According to r²SCAN, Ca₄SmO(BO₃)₃ (Cm) has a powder d_eff of 1.53 pm/V, a largest nonlinear optical coefficient d with fundamental and second harmonic polarised in the same direction of 2.27 pm/V and a Miller's delta of 0.180 pm/V. At the r²SCAN level, Mg(IO₃)₂ (P2₁) shows a powder d_eff of 8.19 pm/V, a largest nonlinear optical coefficient d with fundamental and second harmonic polarised in the same direction of 10.1 pm/V and a Miller's delta of 0.558 pm/V. At the r²SCAN level, SrAlGeH (P3m1) shows a powder d_eff of 95.5 pm/V, a largest nonlinear optical coefficient d with fundamental and second harmonic polarised in the same direction of 187 pm/V and a Miller's delta of 0.085 pm/V. According to r²SCAN, BiInO3 (Pna21) has a powder d_eff of 4.62 pm/V, a largest nonlinear optical coefficient d with fundamental and second harmonic polarised in the same direction of 9.79 pm/V and a Miller's delta of 0.053 pm/V. At the r²SCAN level, Ga4As3P (P-43m) shows a powder d_eff of 70.5 pm/V, a largest nonlinear optical coefficient d with fundamental and second harmonic polarised in the same direction of 96.4 pm/V, a real part of the refractive index of 3.305 and a Miller's delta of 0.072 pm/V. As measured, GaAs0.75P0.25 (alloy) has a refractive index of 3.45 (polycrystal, at 780 nm, 87 K, Se- or Te-doped, n~1e18 cm-3). At the r²SCAN level, Ca4O(PO4)2 (P21) shows a powder d_eff of 0.09 pm/V, a largest nonlinear optical coefficient d with fundamental and second harmonic polarised in the same direction of 0.15 pm/V and a Miller's delta of 0.015 pm/V. According to r²SCAN, BeZnGe2As4 (I-4) has a powder d_eff of 87.4 pm/V, a largest nonlinear optical coefficient d with fundamental and second harmonic polarised in the same direction of 119 pm/V and a Miller's delta of 0.063 pm/V. At the r²SCAN level, Ca₃Lu₄O₉ (R3) shows a powder d_eff of 1.36 pm/V, a largest nonlinear optical coefficient d with fundamental and second harmonic polarised in the same direction of 1.97 pm/V and a Miller's delta of 0.068 pm/V. According to r²SCAN, Li2B3O4F3 (P212121) has a powder d_eff of 0.08 pm/V, a largest nonlinear optical coefficient d with fundamental and second harmonic polarised in the same direction of 0.11 pm/V and a Miller's delta of 0.077 pm/V. According to r²SCAN, BaCa(BO₃)F (Cm) has a powder d_eff of 0.81 pm/V, a largest nonlinear optical coefficient d with fundamental and second harmonic polarised in the same direction of 1.11 pm/V and a Miller's delta of 0.137 pm/V. According to r²SCAN, Ag2GaSbSe4 (I-4) has a powder d_eff of 48.6 pm/V, a largest nonlinear optical coefficient d with fundamental and second harmonic polarised in the same direction of 66.3 pm/V and a Miller's delta of 0.085 pm/V. According to r²SCAN, Cu₂CdSiSe₂S₂ (Fmm2) has a powder d_eff of 21.7 pm/V, a largest nonlinear optical coefficient d with fundamental and second harmonic polarised in the same direction of 37.4 pm/V and a Miller's delta of 0.078 pm/V. According to r²SCAN, Zn₂SiO₄ phase II has a powder d_eff of 0.19 pm/V, a largest nonlinear optical coefficient d with fundamental and second harmonic polarised in the same direction of 0.25 pm/V and a Miller's delta of 0.017 pm/V. According to r²SCAN, 10H-SiC (P3m1) has a powder d_eff of 5.94 pm/V, a largest nonlinear optical coefficient d with fundamental and second harmonic polarised in the same direction of 9.81 pm/V and a Miller's delta of 0.034 pm/V.